First-principles data

Q: What does TASK give for a two-dimensional crystal of CoSeBr [Pmmn] (1-layer slab) (remark: doubtful)?
A: The spin polarisation of the electronic states near the Fermi level is 22.36 %.